Simulation summary

Cu2NiSn (Amm2) (+2.4% uniaxial strain along [010]) was studied in GGA-PBEsol, where its longest Cu bond length in the first coordination shell equals 3.035 Å and its mean ε$_{trans}$ equals -0.843 %.